{"formula": "InGa3As3Sb", "sg": "Cm", "xc": "PBEsol", "formation energy [eV/atom]": -0.22}